Calculated properties

Calculations on rhombohedral GeTe in R-3m with r²SCAN yield a formation energy of -0.06 eV per atom. Experiment gives GeTe (R3m) a formation enthalpy of -7.8 kcal/mol (298 K).

With r²SCAN, we obtain for tetragonal GeSi5Ti10 in I422 a volume of 15.3 Å³ per atom.

Calculations on Sc3C2O in P-3m1 with r²SCAN yield a volume of 12.3 Å³ per atom.

Calculations on hexagonal K-Cu-Au compound KCu3Au2 in P6/mmm with r²SCAN yield a density of 9.60 g/cm³, an energy above competing phases of 130 meV/atom, a cohesive energy of 3.27 eV/atom and a states at Fermi level of 0.24 per eV per atom.

Calculations on cubic La-Ni-Bi compound LaNiBi in F-43m (temperature: 300) with Boltzmann equation in the hybrid HSE06 yield a mean lattice thermal conductivity at 300 K by the Boltzmann equation in HSE06 of 4.56 W/(m K), a lattice thermal conductivity in its worst direction at 300 K by the Boltzmann equation in HSE06 of 4.56 W/(m K), a ratio of the best direction's lattice thermal conductivity to the worst's at 300 K by the Boltzmann equation in HSE06 of 1.00, a mean width of the phonons, as a share of their frequency, in HSE06 at 300 K of 1.3 % and a share of the lattice thermal conductivity that is tunnelling between modes at 300 K by the Boltzmann equation in HSE06 of 1.94 %.

With strained cells' levels (r2SCAN, without spin-orbit coupling), we obtain for orthorhombic Ga4Ge3O24PbSb4 in Pmm2 (temperature: 300, bands: hse06, carriers: electrons, doping: 19) an electrons' deformation potential of 10.8 eV.

With r²SCAN, we obtain for rhombohedral copper tungsten oxide (CuW2O6) in R32 a volume of 11.5 Å³ per atom.

Calculations on Cs3Al3OSe4S in P-1 with r²SCAN yield a lattice thermal conductivity in its best direction at 300 K by the Boltzmann equation in r2SCAN of 1.26 W/(m K).

With HSE, we obtain for monoclinic Zn(C2H3O2)2·2H2O in C2/c a calculated band gap of 7.00 eV.

With Boltzmann equation in r2SCAN, with Zr's mass set to 47.9, we obtain for ZrTiRu2Rh2Al2 in P-4m2 (temperature: 300, mass of: Zr, mass: 47.9) (remark: without scattering by electrons) a mean lattice thermal conductivity at 300 K by the Boltzmann equation in r2SCAN, with one element's mass changed of 22.42 W/(m K), a lattice thermal conductivity in its best direction at 300 K by the Boltzmann equation in r2SCAN, with one element's mass changed of 22.67 W/(m K), a lattice thermal conductivity in its worst direction at 300 K by the Boltzmann equation in r2SCAN, with one element's mass changed of 21.91 W/(m K), a ratio of the best direction's lattice thermal conductivity to the worst's at 300 K by the Boltzmann equation in r2SCAN, with one element's mass changed of 1.03, a mean lattice thermal conductivity with one isotope of each element at 300 K by the Boltzmann equation in r2SCAN, with one element's mass changed of 24.23 W/(m K) and a lattice thermal conductivity along a at 300 K by the Boltzmann equation in r2SCAN, with one element's mass changed of 22.67 W/(m K).

Calculations on monoclinic magnesium aluminum oxide (Mg5Al7O16) in P2/m with r²SCAN yield a bulk modulus of 188 GPa.

With GGA-PBEsol, we obtain for the (11-20) surface of Hf2IrAl3 in P63/mmc a work function of 4.11 eV.

Calculations on monoclinic IInPbSe in P21/m with r2SCAN+rVV10 yield a net magnetic moment of 0.00 μB per atom.

Calculations on antifluorite PRh2 (start: PBEsol) with G0W0@PBEsol yield a lifetime of electrons at 2 eV by G0W0 from PBEsol of 11.2 fs, an inelastic mean free path of electrons at 2 eV by G0W0 from PBEsol of 6.9 nm, a lifetime of holes at 2 eV by G0W0 from PBEsol of 6.0 fs, an inelastic mean free path of holes at 2 eV by G0W0 from PBEsol of 2.0 nm and an inelastic mean free path of electrons at 5 eV by G0W0 from PBEsol of 2.3 nm.

With r2SCAN+rVV10, we obtain for Tb4FeCr3O12 in P-1 (temperature: 300) a share of the heat-carrying phonons' scattering that is by four-phonon collisions at 300 K by the Boltzmann equation in r2SCAN of 6.7 % and a free path beyond which half of the heat is carried at 300 K by the Boltzmann equation in r2SCAN of 80.6 nm.

Calculations on monoclinic AgAsCuP3 in P21 with HSE yield a calculated least direct gap of 1.42 eV.

Calculations on orthorhombic K-Ag-Au compound KAgAu in Pmma with r2SCAN+rVV10 yield a net magnetic moment of 0.00 μB per atom.

With r²SCAN, we obtain for monoclinic silver nickel cobalt oxide (AgNiCoO4) in P2/m a shear modulus of 37 GPa and a Young's modulus of 98 GPa.

Calculations on LaNiGe2Si in I4mm with r²SCAN yield a density of 6.79 g/cm³, a cohesive energy of 4.84 eV/atom and a states at Fermi level of 0.221 per eV per atom.

Calculations on trigonal Ag3O4S in P-3m1 with r²SCAN yield a formation energy of -0.82 eV per atom.

Calculations on 2H-CuFeO2 with r2SCAN+U yield a density of 5.50 g/cm³ and an energy above competing phases of 12 meV/atom. Experimentally, CuFeO2 (delafossite, R-3m) has a density of 5.52 g/cm³ (calculated from cell of artificial material, X-ray density).

With r²SCAN, we obtain for LiHf3N4 in I4/mmm a contrast of the reflectance between polarisations at 633 nm of 11 points, a mean ε2 of the transitions between bands from 800 to 2500 nm of 4.5, a mean absorption of a small sphere in water from 700 to 1350 nm of 29.8 μm² per μm³ and a mean absorption of a small sphere in water from 400 to 700 nm of 8.8 μm² per μm³.

Calculations on orthorhombic magnesium vanadium fluoride (MgVF4) in Pnma (temperature: 300) with Boltzmann equation in PET-OMat, on a structure that the potential relaxed and DFT didn't yield a mean lattice thermal conductivity at 300 K by the Boltzmann equation in a learned potential of 8.59 W/(m K), a lattice thermal conductivity in its best direction at 300 K by the Boltzmann equation in a learned potential of 14.98 W/(m K), a lattice thermal conductivity in its worst direction at 300 K by the Boltzmann equation in a learned potential of 5.22 W/(m K), a ratio of the best direction's lattice thermal conductivity to the worst's at 300 K by the Boltzmann equation in a learned potential of 2.87, a mean lattice thermal conductivity with one isotope of each element at 300 K by the Boltzmann equation in a learned potential of 8.62 W/(m K) and a mean width of the phonons, as a share of their frequency, at 300 K by the Boltzmann equation in a learned potential of 1.60 %.

Calculations on cubic Na-Li-Bi compound NaLi2Bi in Fm-3m (temperature: 300, bands: hse06, carriers: electrons, doping: 19) with strained cells' levels (r2SCAN, without spin-orbit coupling) yield an electrons' deformation potential of 1.7 eV.

With phonons at Γ and the response to a field (r2SCAN), we obtain for rhombohedral silver scandium selenide (AgScSe2) in R3m (temperature: 300, bands: hse06, carriers: holes, doping: 19) a static permittivity, as AMSET was given it of 17.1 and a polar phonon's effective energy of 30 meV.

With r2SCAN, of the electrons alone, at long wavelengths, we obtain for monoclinic BiNa2SbSe4 in Cm a birefringence of 0.885 and a refractive index of 3.052.

Calculations on tetragonal GeO8Zr3 in I-42m with r²SCAN yield a formation energy of -3.27 eV per atom.

With Boltzmann equation in PET-MAD, on a structure that the potential relaxed and DFT didn't, with Pt's mass set to 75, we obtain for Ca2Pt3O8 in R-3m (temperature: 300, mass of: Pt, mass: 75.0) a share of the lattice thermal conductivity that is tunnelling between modes at 300 K by the Boltzmann equation in a learned potential, with one element's mass changed of 2.00 %, a share of the heat-carrying phonons' scattering that is by four-phonon collisions at 300 K by the Boltzmann equation in a learned potential, with one element's mass changed of 4.0 %, a free path beyond which half of the heat is carried at 300 K by the Boltzmann equation in a learned potential, with one element's mass changed of 70.1 nm, a lattice thermal conductivity along a at 300 K by the Boltzmann equation in a learned potential, with one element's mass changed of 27.08 W/(m K), a lattice thermal conductivity along b at 300 K by the Boltzmann equation in a learned potential, with one element's mass changed of 27.08 W/(m K) and a lattice thermal conductivity along c at 300 K by the Boltzmann equation in a learned potential, with one element's mass changed of 14.79 W/(m K).

With r²SCAN, we obtain for orthorhombic calcium titanium oxide (CaTiO3) in Pna21 a calculated band gap of 3.03 eV. In experiments on CaTiO3 (orthorhombic, Pnma), the band gap is 3.6 eV.

With r²SCAN, we obtain for Na4Li8Sn3Bi in Pm-3m a shear modulus of 19 GPa and a Young's modulus of 46 GPa.

Calculations on Ba3Al2Sb4 in C2/c (temperature: 900, bands: hse06, carriers: holes, doping: 19) with perturbation theory (r2SCAN) yield an electronic permittivity, as AMSET was given it of 9.7.

Calculations on SrIn2P2 in P63/mmc with r2SCAN+rVV10 yield a shear modulus of 38 GPa and a Young's modulus of 94 GPa.